[PBEsol+DMFT] tetragonal Co1 Ga1 Ge1 (space group P4/nmm), (1 0 0) surface plane, slab thickness = 3.9 Å: largest lasting moment of a d shell in the paramagnet = 0.376 μB, largest instantaneous moment of a d shell = 1.410 μB, mass enhancement of the quasiparticles = 1.460
[PBEsol] Pt5Ag3 (space group Cmmm), neutral Pt vacancy (site 3 of 3), 32-atom cell, Pt-rich: defect formation energy = 1.2 eV
[r2SCAN] hexagonal Ga3 Nb3 Sb3 Ti7 (space group P-62m), neutral vacant Sb site (Va_Sb), 32-site supercell: mean outward shift of the defect site's first shell of neighbours = -0.178 Å, largest shift of a host atom = 0.500 Å
[LDA] trigonal ordered ZnSe0.125Te0.875 (space group P3m1): computed widest gap near the Fermi level = 0.765 eV, computed gap between filled and empty levels = 0.765 eV
[vdW-DF-cx] orthorhombic ordered MnBr0.5I2.5 (space group Amm2): density of states within about 0.4 eV of the Fermi level = 0.679 states/eV per atom, spin polarisation near the Fermi level = 76.57 %, largest spin moment on one atom = 3.950 μB
[r2SCAN+rVV10] tetragonal Al2 Co1 Ru1 (space group P4mm), Fe atom occupying a Co lattice site (Fe_Co) (site 3 of 3), on 1 of 12 sublattice sites: density of states within about 0.4 eV of the Fermi level = 0.546 states/eV per atom
[r2SCAN+D3(BJ)+SOC] orthorhombic Ag1 Cs2 Nb1 S4 (space group Fddd) (remark: doubtful: it includes the strain energy of another functional's geometry): energy of formation = -1.3 eV per atom
[PBEsol] Ti5Fe4Ga (space group P4/mmm) (remark: without LO-TO splitting): top optical phonon = 378 cm⁻¹
[r2SCAN+SOC] β-MoGe2, (1 0 0) surface plane, slab thickness = 9.9 Å: work function = 4.7 eV
[PET-MAD-S 1.6 (machine-learned potential)] AlB2-type HfB2, Nb atom occupying a Hf lattice site (Nb_Hf), on 1 of 8 sublattice sites: substitution energy = 0.5 eV
[r2SCAN] tetragonal Cu1 Ga1 Ir1 Zn1 (space group I-4m2), (1 0 0) surface plane, slab thickness = 7.6 Å: surface energy = 1.6 J/m²
[r2SCAN+D3(BJ)-ATM] Sn2OFBr (space group Cmme), (110) surface, 5.1 Å film: computed smallest direct gap = 2.908 eV
[r2SCAN] tetragonal Ba2 F1 O3 Y1 (space group P4/nmm), (1 0 0) surface plane, slab thickness = 4.3 Å: electron affinity = 0.8 eV
[LDA] Ni6InGaN (space group F-43m) (remark: doubtful: it includes the strain energy of another functional's geometry): energy of formation = -0.3 eV per atom
[SOGGA] AlB2-type TaB2 (space group P6/mmm), Ce substituting for Ta, 25% Ce: density of states within about 0.4 eV of the Fermi level = 0.398 states/eV per atom
[r2SCAN] D022 NbAl3, Na atom occupying an Al lattice site (Na_Al) (site 2 of 2), doped with 2.08% sodium: density of states within about 0.4 eV of the Fermi level = 0.223 states/eV per atom
[PBEsol] monoclinic Br1 Ca4 Cl1 H6 (space group C2/m): bulk modulus = 47 GPa
[PBEsol] orthorhombic Fe1 Nb5 (space group Cmmm), (1 0 0) surface plane, slab thickness = 4.5 Å: density of states within about 0.2 eV of the Fermi level = 1.349 states/eV per atom, largest spin moment on one atom = 0.000 μB
[r2SCAN+D4] In1 Sb1 Se3, neutral Sb antisite on the In site (Sb_In) in a sheet, supercell size: 35 atoms, reference: pure elements: defect formation energy = 1.0 eV
[r2SCAN] orthorhombic Ag1 Pd2 Y5 (space group Fmmm), neutral vacant Ag site (Va_Ag), 32-site supercell: mean outward shift of the defect site's first shell of neighbours = 0.034 Å, largest shift of a host atom = 0.314 Å
[MACE-MPA-0 (machine-learned potential)] MoSi2-type Au2Al: volume = 17 Å³ per atom
[r2SCAN] tetragonal Rh3 Sc2 Ti1 (space group P4/mmm), (1 1 0) surface plane, slab thickness = 8.8 Å: mean distance to the nearest neighbour = 2.640 Å, distance between the film's outermost nuclei = 7.015 Å, shortest distance between two atoms = 2.498 Å
[MACE-MPA-0 (machine-learned potential)] triclinic Cd1 Pb2 S2 Se1 (space group P1), (0 1 0) surface plane, slab thickness = 4.2 Å: surface energy = 0.1 J/m²
[PBEsol] hexagonal C1 Mo2 N2 Ta1 (space group P-6m2), neutral vacant Mo site (Va_Mo), supercell size: 24 atoms, reference: pure elements: defect formation energy = 3.7 eV